Calculated properties

- underdense amorphous InGaZnO4 of density 5.53 g/cm³, Zn atom (bonded to 4 O; 3.76 Å from the defect) at interstitial H (charge +1; as a hydroxyl; nearest metals Ga at 2.4 Å, In at 2.7 Å, Ga at 2.8 Å, Zn at 2.9 Å and In at 3.5 Å): DFT (r2SCAN) (remark: not checked against measurements; a learned potential made the glass; without the cell's charged background, about 0.2 eV higher per unit of positive charge; with the core hole its sign may differ) initial-state Zn 1s core-level binding energy shift relative to the Zn average in the defect-free film 0.06 eV, Zn 1s binding energy shift in the initial-state approximation, relative to the same atom without the defect -0.01 eV